DFT results

ScSb2 [P4/nmm] (with the lattice vectors of USb2) was studied in PBEsol+SOC, where its near-Fermi-level density of states (DOS, window half-width ≈ 0.4 eV) equals 0.726 states/eV per atom.
Within r2SCAN+rVV10, TiHfZrTaSe8 [Cm] (at 1 GPa) is found to have a near-Fermi-level density of states (DOS, window half-width ≈ 0.4 eV) of 0.334 states/eV per atom.
β-BiFeO3 [Pnma] was studied in DFT (PBEsol) (remark: not the ground state), where its near-Fermi-level density of states (DOS, window half-width ≈ 0.4 eV) equals 0.635 states/eV per atom, its degree of spin polarisation around EF equals -56.16 % and its largest single-site spin moment (m_max) equals 2.936 Bohr magnetons. In the lab, BiFeO3 (R3c) shows an ordered moment of 3.75 μB (for Fe).
Ca8Mg6AlCd [Cmmm] was studied in DFT (PBEsol), where its near-Fermi-level density of states (DOS, window half-width ≈ 0.4 eV) equals 0.743 states/eV per atom.
CeLi2In [P4/mmm] (P4/mmm ordering, 67% unlike pairs) was studied in DFT (PBEsol), where its near-Fermi-level density of states (DOS, window half-width ≈ 0.4 eV) equals 2.086 states/eV per atom, its degree of spin polarisation around EF equals 53.86 %, its largest single-site spin moment (m_max) equals 0.934 Bohr magnetons and its energy relative to the ordered Fm-3m structure equals 210.4 meV per atom.
Within SCAN+rVV10, Ti2Te [C2/m] is found to have a near-Fermi-level density of states (DOS, window half-width ≈ 0.4 eV) of 0.888 states/eV per atom.
Within HSEsol, YMnC2 [Cmcm] (moments alternating up-down-up-down) is found to have a near-Fermi-level density of states (DOS, window half-width ≈ 0.4 eV) of 0.194 states/eV per atom and a largest single-site spin moment (m_max) of 2.348 Bohr magnetons.
HfZrV6Ge4 [Amm2] (with the lattice vectors of HfZrTi6Ge4) was studied in DFT (PBEsol), where its near-Fermi-level density of states (DOS, window half-width ≈ 0.4 eV) equals 0.673 states/eV per atom.
Within r2SCAN meta-GGA, FePdB2 [Imma] (spin-polarized, FM) is found to have a near-Fermi-level density of states (DOS, window half-width ≈ 0.4 eV) of 0.424 states/eV per atom, a degree of spin polarisation around EF of -38.67 % and a largest single-site spin moment (m_max) of 1.285 Bohr magnetons.
Within r2SCAN meta-GGA, LuMn6Se8 [Fm-3m] (remark: not the ground state) is found to have a near-Fermi-level density of states (DOS, window half-width ≈ 0.4 eV) of 0.234 states/eV per atom, a degree of spin polarisation around EF of 36.42 % and a largest single-site spin moment (m_max) of 4.471 Bohr magnetons.
Within v2-sregTM, In5MnPt6 [Immm] is found to have a near-Fermi-level density of states (DOS, window half-width ≈ 0.4 eV) of 0.397 states/eV per atom, a degree of spin polarisation around EF of -4.86 % and a largest single-site spin moment (m_max) of 3.967 Bohr magnetons.
CoMoSe4 [P2/c] was studied in r2SCAN meta-GGA, where its near-Fermi-level density of states (DOS, window half-width ≈ 0.4 eV) equals 0.535 states/eV per atom.
Y4CoIrPd [P2/m] was studied in vdW-DF-cx, where its near-Fermi-level density of states (DOS, window half-width ≈ 0.4 eV) equals 0.594 states/eV per atom.
Within DFT (PBEsol), TiOsPb [Cmcm] (with the lattice vectors of TiFePb) is found to have a near-Fermi-level density of states (DOS, window half-width ≈ 0.4 eV) of 0.613 states/eV per atom.
HfZr3Pb2As2 [P-3m1] (P-3m1 ordering, 0% unlike pairs) was studied in r2SCAN+rVV10+SOC, where its near-Fermi-level density of states (DOS, window half-width ≈ 0.4 eV) equals 0.662 states/eV per atom.
Ag2Sb2MnSe6 [C2/m] (on the lattice of Ag2Sb2MnS6) was studied in DFT-LDA, where its near-Fermi-level density of states (DOS, window half-width ≈ 0.4 eV) equals 0.380 states/eV per atom, its degree of spin polarisation around EF equals 31.13 % and its largest single-site spin moment (m_max) equals 3.450 Bohr magnetons.